When inward diffusive transport of O at the mixed Ni–Si termination of NiSi(010) (lattice setting b < a < c, most weakly held atom of the O overlayer at 5.2 × 10¹⁴ atoms/cm² (3 per cell), the remaining atoms left on the surface, initial state the most stable surface site, final state the most stable site at depth ≤ 2.15 Å) is calculated with RPBE on rescaled rev-vdW-DF2 geometries (remark: not checked against measurements; a lower route may have been missed), the overall barrier (without zero-point energy) is 2.35 eV.
When inward diffusion of C at the stepped Ru(10-15) surface (1.0 C atoms/nm², from its most stable site on the surface to that up to 2.15 Å deep) is calculated with RPBE on rescaled rev-vdW-DF2 geometries (remark: the same calculation in rev-vdW-DF2 missed its lab check; a lower route may have been missed), the overall barrier (without zero-point energy) is 0.86 eV.
We ran rev-vdW-DF2//r2SCAN+rVV10 on the etch step *TaOF + *F → TaOF2(g) (the Ta is an adatom, and takes F from the terrace) on Ta(110) with a terrace F coverage of 3.3 nm⁻² (1.23 nm² supercell) (remark: not checked against measurements; its electronic state is in doubt; the open-shell product is less sure) and found that its overall barrier (largest rise from any state to a later one, desorption included) is 4.61 eV.
We ran r2SCAN+rVV10 on rescaled rev-vdW-DF2 geometries on S out-diffusion at the Al/Rh-terminated RhAl(110) surface (1.3 S atoms/nm² coverage, out of the favoured site 2.15 to 4.3 Å below the surface into the favoured surface site) (remark: not checked against measurements; metastable, as a structure with a displaced host atom lies lower; the saddle leads to a state with a displaced host atom) and found that its overall barrier (without zero-point energy) is 0.12 eV.
We ran rev-vdW-DF2//r2SCAN+rVV10 on the etch step *Ga + *AsH2 + HBr(g) → *Ga-Br + AsH3(g) (HBr turning AsH2 into AsH3; once the site has reacted with 2 HBr) on bare GaAs(110) (1.35 nm² cell) (remark: not checked against measurements; a better way to the gas may need less; the barrier may be largely the molecule's release from another site) and found that its overall barrier (largest rise from any state to a later one, desorption included) is 0.84 eV.
We ran RPBE//r2SCAN+rVV10 on the reaction O-H* + BBr3 → O-BBr2* + HBr (first ligand exchange) on hydroxylated monoclinic HfO2(-111), with 2.3 terminal OH and 2.3 bridging OH per nm² (cell area 1.31 nm²) (remark: r2SCAN+rVV10 missed its lab check on barriers; a higher saddle may lie on the way; a lower path may exist; the path ends above the lowest product, and the step's own rise may be far lower; the products lie above the transition state; the saddle covers only a later part of the step) and found that its overall barrier (largest rise from any state to a later one, desorption included) is 0.65 eV.
When N out-diffusion at the Si/Ti-terminated TiSi(210) surface (axes b < c < a, 1.0 N atoms/nm², from its most stable site 2.15 to 4.3 Å deep to that up to 2.15 Å deep) is calculated with r2SCAN+rVV10 on rescaled rev-vdW-DF2 geometries (remark: not checked against measurements), the overall barrier (without zero-point energy) is 0.79 eV.
We ran BEEF-vdW on rescaled rev-vdW-DF2 geometries on outward diffusion of C at the Si-terminated C49-TiSi2(021) surface (axes a < c < b, 1.2 C atoms/nm², from its most stable site up to 2.37 Å deep to that on the surface) (remark: not checked against measurements; the real surface would probably be partly covered by its own adatoms) and found that its overall barrier (without zero-point energy) is 0.64 eV.
We ran r2SCAN+rVV10 on the reaction O-H* + Hf(NEtMe)4 → O-Hf(NEtMe)3* + HNEtMe (first ligand exchange) on chlorinated α-Al2O3(0001), with 5.1 terminal Cl and 5.1 bridging OH per nm² (1.37 nm² cell) (remark: this method missed its lab check on barriers; other bonds change too; the path ends above the lowest product, and the step's own rise may be far lower) and found that its overall barrier (largest rise from any state to a later one, desorption included) is 2.60 eV.
When the etch step (*O)3SiF + HF(g) + H2O(g) → (*O)2SiF2 + *OH + H2O(g) (HF breaking the Si-O back bond, with H2O as the proton's relay; once the site has reacted with 1 HF) on bare α-quartz SiO2(0001), closed by siloxane bridges (1.44 nm² cell) is calculated with rev-vdW-DF2//r2SCAN+rVV10 (remark: r2SCAN+rVV10 missed its lab check on barriers; a better way to the gas may need less), the overall barrier (largest rise from any state to a later one, desorption included) is 0.99 eV.
When the reaction O-H* + SiH2(NEt2)2 → O-SiH2(NEt2)* + HNEt2 (first ligand exchange) on OH-covered bixbyite In2O3(111), bridging OH site density 3.4 per nm² (1.78 nm² supercell) is calculated with HSE06-D3(BJ)//r2SCAN+rVV10 (remark: r2SCAN+rVV10 missed its lab check on barriers; no saddle was found; the barrier from the intact adsorbed state is unknown), the overall barrier (largest rise from any state to a later one, desorption included) is 0.25 eV.
We ran r2SCAN+rVV10 on the ligand transfer F* + PCl3 → Cl* + PFCl2, which hands Cl to a top Li atom (originally bonded to 5 F) on LiF(100) surface (1.18 nm² supercell) (remark: this method missed its lab check on barriers; the product has a lower form; the products lie above the transition state; the saddle covers only part of the step) and found that its overall barrier (largest rise from any state to a later one, desorption included) is 2.12 eV.